[r²SCAN] Ti3Sn (Pm-3n): magnetization M = 0.89 μ_B/atom
[r²SCAN] Mn2P (P4/nmm): magnetization M = 0.00 μ_B/atom
[r2SCAN+rVV10] NbRuS4 (C2/c): magnetization M = 0.00 μ_B/atom
[r2SCAN+rVV10] Ni2TeS2 (P-1): magnetization M = 0.01 μ_B/atom